| Compound | Symmetry | System | Theory | Remark | Result |
|---|---|---|---|---|---|
| tetragonal AgIn3P2Se2 | P-4m2, No. 115 | (001) face | DFT (r2SCAN) | may be polar | γ_surf 0.9 J/m^2 |
| tetragonal DyAgTl2 | I4/mmm, No. 139 | - | DFT (r2SCAN) | - | clean-limit coherence length (r2SCAN) 2009 nm; defect-free London length λ_L with the r2SCAN functional 49 nm; electron–phonon coupling constant times mean square phonon energy in r2SCAN 33 meV²; logarithmic moment ω_log of the Eliashberg spectral function at the r2SCAN level 6.6 meV |
| Ga2MoO6 | P42/mnm | - | r²SCAN+rVV10 | - | bulk modulus K 226 GPa |
| orthorhombic InAl2N3 | Cmc2_1, No. 36 | - | r²SCANh | - | average volume per atom 12 A^3/atom |